First-principles data

Calculations on HoIr2Sn2 (I4/mmm) with PBEsol+U yield a density of states within about 0.2 eV of the Fermi level of 1.032 states/eV per atom, a spin polarisation near the Fermi level of -65.35 % and a largest spin moment on one atom of 3.777 μB.
With r²SCAN, we obtain for AlPN<sub>2</sub> (Pmma) a density of states within about 0.2 eV of the Fermi level of 0.229 states/eV per atom.
Calculations on MoSi2-type Cr<sub>2</sub>Al (uniaxially strained by +1% along [110]) with LDA (VWN) yield a density of states within about 0.2 eV of the Fermi level of 0.887 states/eV per atom and a mean Fermi velocity of 2.609 10⁵ m/s.
Calculations on WMoC<sub>2</sub> (Pmm2) (shear strain of +2.25% between the [100] and [010] directions) with GGA-PBEsol yield a density of states within about 0.2 eV of the Fermi level of 0.188 states/eV per atom, a mean Fermi velocity of 5.057 10⁵ m/s, an energy relative to the unstrained cell of 4.850 meV/atom and a shear stress of 6.713 GPa.
Calculations on VGeSi (Fdd2) (uniaxially strained by -0.75% along [100]) with SCAN yield a density of states within about 0.2 eV of the Fermi level of 0.515 states/eV per atom.
Calculations on Nb<sub>4</sub>AsP<sub>3</sub> (C2) (uniaxially strained by +2% along [010]) with GGA-PBEsol (remark: doubtful) yield a density of states within about 0.2 eV of the Fermi level of 0.135 states/eV per atom.
Calculations on YTe (P-6m2) with r²SCAN yield a density of states within about 0.2 eV of the Fermi level of 1.321 states/eV per atom and a mean Fermi velocity of 2.760 10⁵ m/s.
Calculations on PbSiCSn (Pmn2<sub>1</sub>) with r²SCAN yield a density of states within about 0.2 eV of the Fermi level of 0.354 states/eV per atom.